DFT results

* α-cristobalite SiO2(101) with 4.9 single silanols per nm², reaction Ge-O-H* + Ti(OMe)4 → Ge-O-Ti(OMe)3* + MeOH (next cycle's ligand exchange; following O-H* + GeCl4 → O-GeCl3* + HCl and then O-GeCl3* + H2O → O-GeCl2(OH)* + HCl and then O-GeCl2(OH)* + H2O → O-GeCl(OH)2* + HCl and then O-GeCl(OH)2* + H2O → O-Ge(OH)3* + HCl; the grafted Ge is bonded to one O of the surface), 1.63 nm² cell: HSE06-D3(BJ)//r2SCAN+rVV10 with a ωB97M-V cluster correction (remark: r2SCAN+rVV10 missed its lab check on barriers) barrier height ΔE‡ referenced to the adsorbed reactant state 0.64 eV, ΔE‡ relative to separated reactants -0.86 eV, reverse activation energy relative to the adsorbed products 0.64 eV, overall activation energy (maximum energy increase from any state to any later state, including desorption) 0.67 eV
* H-covered Si(100)-(2×1) at 1 ML (one H per dimer atom), reaction Si-H* + NiCp2 → Si-Ni(C5H5)* + CpH (ligand exchange on a hydrogen-ended surface), lateral cell area of 1.18 nm²: rev-vdW-DF2//r2SCAN+rVV10 (remark: not checked against measurements; a spin crossing wasn't calculated; its electronic state is in doubt) reaction barrier, largest energy increase from a minimum to a saddle 0.72 eV, apparent activation energy (TS relative to the separated reactants) 0.24 eV, barrier for the back reaction out of an intermediate 0.70 eV